According to DFT-r2SCAN, reidite (zirconium(IV) silicate) (space group #88) has a shear modulus of 115 GPa and a Young's modulus of 298 GPa. As measured, ZrSiO4 (zircon, I41/amd) has a shear modulus of 109 GPa (single crystal, 298 K, isotropic average, nonmetamict) and a Young's modulus of 195 GPa (ceramic, 298 K, monolithic, average of four samples, flexure load-deflection).

At the the RPA on formation and cohesion (on r2SCAN's orbitals) level, monoclinic K3SiTe3 (space group #12) shows a formation energy by the RPA of -0.98 eV per atom.